Compound & System & Theory & Remark & Clamped-ion permittivity ε∞,a & Electronic dielectric constant ε∞ along b & Optical-frequency dielectric constant for E ∥ c \\
\hline
RP-phase Ca₃Ti₂O₇ & (001) film at -2% biaxial strain, space group Cmc21, the ideal Ruddlesden-Popper cell's axes a ≤ b & DFT (LDA) & the same calculation in PBEsol on the r2SCAN+rVV10 structure missed its lab check & 5.64 & 5.64 & 5.29 \\